Computed values

rhombohedral BaBiO3, +0.75% equibiaxial strain in (11-20) / HSE03 (remark: doubtful: the cells may differ in a second way, such as a distortion that only some of them made, so their differences needn't come from the stated change) / calculated energy gap: 0.5 eV
GaAl3N3P (space group Cm), +3% biaxial strain in the (010) plane / HISS (remark: doubtful) / calculated energy gap: 0.4 eV